DFT results

r2SCAN predicts that tetragonal ordered In$_{0.5}$Al$_{0.5}$P in No. 122 (at 600 kelvin) has a κ$_{lat}$ of 12 W m⁻¹ K⁻¹, a κ$_{lat}$ without phonon-isotope scattering of 12 W m⁻¹ K⁻¹, a lattice thermal conductivity at a grain size of 100 nm of 4.1 W m⁻¹ K⁻¹, a phonon thermal diffusivity of 7.0 mm²/s, a ρc_v of 1.74 MJ/(m³ K) and a heat-capacity-weighted mean anharmonic linewidth relative to frequency (%) of 1.3. r2SCAN + spin-orbit coupling predicts that holes in monoclinic ordered CuAlSe$_{0.5}$S$_{1.5}$ in No. 5 has a maximum PF/τ at 300 K with a Seebeck coefficient of at least 100 μV/K in magnitude of 8.7 ×10¹⁰ W/(m K² s). HSE06 + spin-orbit coupling gives electrons in CaZrO3 in R3c a maximum PF/τ at 300 K with a Seebeck coefficient of at least 100 μV/K in magnitude of 12 ×10¹⁰ W/(m K² s). r2SCAN + spin-orbit coupling predicts that electrons in monoclinic Sr$_{3}$Li$_{4}$Si$_{2}$N$_{6}$ in No. 12 has an absolute Seebeck coefficient S(T = 900 K) at doping level N = 1e+18 cm⁻³ of -648 uV/K, an absolute Seebeck coefficient S(T = 900 K) at doping level N = 1e+19 cm⁻³ of -450 uV/K, an absolute Seebeck coefficient S(T = 900 K) at doping level N = 1e+20 cm⁻³ of -255 uV/K and an absolute Seebeck coefficient S(T = 900 K) at doping level N = 1e+21 cm⁻³ of -91 uV/K.